At the r2SCAN level, LiCd2InTeSe3 (space group Cm) shows a formation energy per atom of -0.8 eV atom⁻¹.
At the rev-vdW-DF2 level, La2Rh4FeNiB2 (space group I4/mmm) (remark: doubtful: it includes the strain energy of another functional's geometry) shows a formation energy per atom of -0.5 eV atom⁻¹.